formula  symmetry  system  functional  remark  result
splitting of AlH3(N(CH3)3)* into AlH3* and N(CH3)3* on the Ru(0001) surface precovered with 9.8 O per nm²  -  surface cell area 1.02 nm²  optB88-vdW//rev-vdW-DF2  the same calculation in rev-vdW-DF2 missed its lab check on clean surfaces' barriers; it may split as it lands; the barrier may be too high, as the path starts above the reactants' lowest state  activation barrier from the adsorbed reactant 1.53 eV
amorphous InGaZnO4 with 6.9 OH per nm²  -  C atom (bonded to 2 H, N and C; C-N 1.45 Å, C-C 1.53 Å; one of 2 alike) of intact adsorbed SiH2(NEt2)2, coverage 0.43 per nm²  r²SCAN ΔSCF on r²SCAN+rVV10 geometries  not checked against measurements; one small patch, and a learned potential made the glass; the surface is metastable, as it has a lower form; at best metastable, as a reacted form is lower; a bond of the surface opens  core-level C 1s binding-energy shift (relative to C bonded to 2 H, N and C in gaseous SiH2(NEt2)2) -0.95 eV; initial-state part of the C 1s shift (relative to C bonded to 2 H, N and C in gaseous SiH2(NEt2)2) -0.18 eV; final-state (screening) part of the C 1s shift (relative to C bonded to 2 H, N and C in gaseous SiH2(NEt2)2) -0.77 eV
InAlP2 (P-4m2) with Mg on 3.12% of the In sites (3.4×10²⁰ cm⁻³)  -  ordered alloy, periodic array of neutral dopants, at the undoped r2SCAN lattice, no spin-orbit coupling  LAK on r²SCAN geometries  not checked against measurements  computed band gap of the undoped host 2.322 eV
clean Pt(111)  -  surface Pt atom (bonded to 9 Pt, and to Cl and Ta of the adsorbate; 0.2 Å above the adsorbate-free surface's top heavy atom) beside the adsorbed product of the step TaCl5 → TaCl4* + Cl*, coverage 0.94 × 10¹⁴ cm⁻²  r²SCAN ΔSCF on r²SCAN+rVV10 geometries  its lab check passed, but had no case like this; the program warned about the relaxation's electronic state; the product may have lower forms  core-level Pt 4f7/2 binding energy (from the Fermi level, calibrated to one measured line) 71.14 eV; core-level Pt 4f7/2 binding-energy shift (relative to the substrate's own line) 0.07 eV; initial-state part of the Pt 4f7/2 shift (relative to the substrate's own line) -0.01 eV; final-state (screening) part of the Pt 4f7/2 shift (relative to the substrate's own line) 0.08 eV
a-InZnO (In:Zn = 1:3)  -  Zn atom (neighbours O at 1.93, 1.98, 2.02 and 2.04 Å; nearest metal Zn at 2.91 Å; 2.23 Å from the defect) at interstitial H (charge +1; as a hydroxyl; nearest metals Zn at 2.2 Å, Zn at 2.5 Å, In at 2.7 Å, In at 2.8 Å and Zn at 2.8 Å)  HSE06 on r²SCAN geometries  such values missed their lab check; a learned potential made the glass  quadrupole coupling C_Q of ⁶⁷Zn 16.5 MHz; field-gradient asymmetry η 0.43
hydroxylated monoclinic ZrO2(-111), with 2.3 terminal OH, 2.3 bridging OH and 2.3 H2O per nm²  -  etch step HCl(g) → Cl (on 1 Zr) + H (on 1 O) (HCl splitting its H-Cl bond, starting over Zr and O), 1.33 nm² cell  r²SCAN+rVV10  -  highest occupied level of the slab (before the step, relative to vacuum) -6.65 eV; lowest unoccupied level of the slab (before the step, relative to vacuum) -2.17 eV; change in the cell's outward dipole (with the products adsorbed, from the surface before the step) -0.24 e Å
RuCl2 adsorbed on Ru/Si-terminated CsCl-type RuSi(110) precovered with 14.4 Si per nm²  -  0.97 nm² cell  rev-vdW-DF2  the surface itself rearranges; an adsorbed state may be short-lived  shortest bond from adsorbate Ru to surface Si 2.31 Å; shortest bond from adsorbate Cl to surface Si 2.20 Å; longest Ru-Cl bond length within the adsorbate 2.69 Å
hydroxylated monoclinic HfO2(-111), with 2.3 terminal OH and 2.3 bridging OH per nm²  -  band of the C-C stretch of CH2 bonded to C and Si (mixed with the C-C stretch of CH3 bonded to C; rock of CH3 bonded to C; the lower in wavenumber of 2 such; one mode per cell) at the reacting site after the step O-H* + Si(nPr)Cl3 → O-Si(nPr)Cl2* + HCl, 1.3 nm² cell  rev-vdW-DF2  not checked against measurements; the product may have lower forms  infrared intensity (per cell, field normal to the surface) 8.9 km/mol
reaction Si2Cl6* → 2 SiCl3* on Si-terminated IrSi(011) (axes b < a < c) precovered with 5.1 F per nm²  -  surface cell area 1.57 nm²  harmonic transition-state theory on RPBE//rev-vdW-DF2  only an estimate, as no saddle converged; may be too fast, as any rise to the separated fragments isn't counted  log10 of the reaction probability per collision from the gas (300 °C, if the layer doesn't block it) -37.2
alpha-aluminium oxide  R-3c  substitutional Hf on the Al site neighboring substitutional Y on the Al site (Hf_Al–Y_Al), charge 0, spin 1/2, about C3 symmetry, nucleus: Y with 6 O at 2.09 to 2.28 Å, part of the defect, 2.82 Å from the atom with the most spin  hybrid DFT (HSE06)  -  net spin on the atom (in its Voronoi cell) 0.158 electrons; net s spin on the atom (in its PAW sphere) 0.006 electrons; net p spin on the atom (in its PAW sphere) 0.010 electrons; net d spin on the atom (in its PAW sphere) 0.173 electrons; net f spin on the atom (in its PAW sphere) 0.015 electrons
GaN(10-10), with one NH2 on each top Ga and one H on each top N  -  band of the antisymmetric N-H stretch of weakly hydrogen-bonded NH2 bonded to Ga (2 modes per cell) at the reacting site before the step N-H* + SiMe3(NMe2) → N-SiMe3* + HNMe2, 1.0 nm² cell  DFT (PBEsol)  -  mean length of the stretching bonds 1.027 Å
tantalum at the Σ19 (331)[1-10] symmetric tilt grain boundary in face-centered cubic copper  -  solute replacing Cu at the GB plane, 1.11 nm² of boundary per solute atom  DFT (r2SCAN)  this method missed its lab check  segregation energy from a substitutional site in bulk Cu (negative if bound) -0.31 eV
a-GaZnO (Ga:Zn = 2:1)  -  O atom (bonded to 3 Ga; 2.99 Å from the defect) at an O vacancy (charge 0; the missing O was bonded to 3 Ga; nearest metals Ga at 1.4 Å, Ga at 1.5 Å, Ga at 2.8 Å, Ga at 3.4 Å and Ga at 3.6 Å)  DFT (r2SCAN)  not checked against measurements; a learned potential made the glass; includes a lasting rearrangement of the glass; with the core hole its sign may differ  initial-state O 1s binding-energy shift (relative to its element's mean in the defect-free film) 0.19 eV; initial-state O 1s binding-energy shift (relative to the same atom without the defect) -0.35 eV
outward N diffusion step at the CoSi(100) surface terminated by Co and Si  -  5.1 N/nm² adlayer (4 per cell), initial state: weakest-bound atom at its most stable site up to 2.15 Å deep, final state: at its most stable surface site, others adsorbed throughout  rev-vdW-DF2 + harmonic transition-state theory  not checked against measurements; magnetic, but relaxed without spin; the saddle leads to a state with a displaced host atom  log10 of the rate constant in s⁻¹ (200 °C) 8.9; log10 of the rate constant in s⁻¹ (300 °C) 9.7; log10 of the rate constant in s⁻¹ (400 °C) 10.2
a-InGaO (In:Ga = 2:1)  -  In atom (bonded to 6 O at 2.09 to 2.41 Å), pristine structure from quench run 4  HSE06 on r²SCAN geometries  such values missed their lab check, which had only other elements; a learned potential made the glass  quadrupole coupling C_Q of ¹¹⁵In -226 MHz
TaH3F2 + SiH4 → TaH4F + SiH3F TS (ligand exchange, gas phase)  -  on the singlet potential energy surface  ωB97X-D3(BJ)  -  magnitude of the imaginary frequency 273 cm-1; Ta-Si distance (additional bond between the two reactants) 2.68 Å; Ta-Si Mayer bond order (additional bond between the two reactants) 0.36; Ta-H distance (additional bond between the two reactants) 2.22 Å; Ta-H Mayer bond order (additional bond between the two reactants) 0.17; total Hirshfeld charge on the first reactant's atoms -0.13 e
wurtzite AlN co-doped with Mg (16.7% of cation sites) and Hf (16.7% of cation sites)  -  (0001) film with εxx = εyy = +2% in the film plane, one Al32Mg8Hf8N48 SQS supercell, all dipoles reversed together via the layered hexagonal structure  DFT-LDA  the same calculation in r2SCAN+rVV10 missed its lab check; real films switch at far lower fields  intrinsic coercive field from the path's steepest slope (forward) 12.7 MV/cm; intrinsic coercive field from the path's steepest slope (backward) 12.1 MV/cm
wurtzite ZnO(10-10) bearing 11.9 F per nm² after fluorination  -  Si atom (in Cl3Si; bonded to 3 Cl, and to O of the surface) of reacted SiCl4 (split into Cl3Si (on O) and Cl (on Zn)), coverage 0.75 × 10¹⁴ cm⁻²  r²SCAN on r²SCAN+rVV10 geometries  the surface is metastable, as it has a lower form; other products may be lower  Bader charge of Si (ground state) 2.99 e; Bader charge of Si (with the core hole, counting its charge) 2.63 e; adsorbate's gain of Bader electrons with the core hole (which overstates the charge transfer) 0.32
HfZrO4  Pc  Y on Zr's site next to a vacancy of O, on the O site with 1 Hf + 2 Zr neighbours at a mean 2.11 Å, net spin 1 μB at charge +2 and 0 μB at charge +1  hybrid DFT (HSE06)  the host also self-traps holes; such barriers missed their lab check, and real ones can be far lower  classical capture barrier from the configuration-coordinate curves (hole capture at charge +1) 0.11 eV
thermal ALD of ZrAl3 on Al-terminated D023-ZrAl3(110) from Zr(N(CH3)2)3Cp, then Al(CH3)2Cl, then H2  -  doses: 10 Pa for 2 s then 100 Pa for 10 s then 100 Pa for 10 s, with 5 s purges  a mean-field microkinetic model on r²SCAN+rVV10//rev-vdW-DF2 (worse than guessing on published processes)  this model missed its lab check; the model has no sink for the precursor's carbon, so any that stays limits growth; the cycles deposit an excess of the co-reactant's metal, with solid C favoured; the co-reactant alone keeps depositing its own metal  net Al growth per cycle (400 °C) 44 atoms/nm²; net Zr growth per cycle (400 °C) 0.00 atoms/nm²
cubic yttrium(III) oxide  Ia-3  substitutional Fe on the Y site (Fe_Y), charge +2, spin 3/2, on the Y site with 6 O at a mean 2.28 Å, about S6 symmetry, nucleus: Y with 6 O at 2.21 to 2.42 Å, 3.47 Å from the atom with the most spin, mean of 6 alike  DD-PBE0 on HSE06 geometries  -  net spin on the atom (in its Voronoi cell) 0.004 electrons
ZnMgSe2  P-4m2  substitutional Gd on the Mg site (Gd_Mg), chemically ordered alloy  HSE06 + a hydrogenic model with r²SCAN's band mass  the host's gap may be too narrow; this method missed its lab check; 4f levels left out  transition level above valence band (+1/0) 2.90 eV; transition level below conduction band (+1/0) 0.04 eV
Si0.5Ge0.5(100)-(2×1), with one H on each dimer atom, after adsorbing 3.3 HCl per nm²  -  removal of one surface atom as SiCl4(g), 1.23 nm² cell  HSE06//r²SCAN+rVV10  not checked against measurements; a rebuilt layer, which a real surface needn't reach; an upper bound; one random arrangement of the alloy  removal energy (at the easiest site found, with any ligands taken from the surface) 1.68 eV
initially bare 4H-SiC(11-20) after adsorption of 3.7 HF per nm²  -  reaction HF(g) → HF(surface, split or whole), 1.07 nm² surface cell  RPBE//r²SCAN+rVV10  r2SCAN+rVV10 missed its lab check on metals  mean reaction energy (from zero up to this coverage) -3.43 eV; mean reaction energy (from 0.9 per nm² up to this coverage) -3.48 eV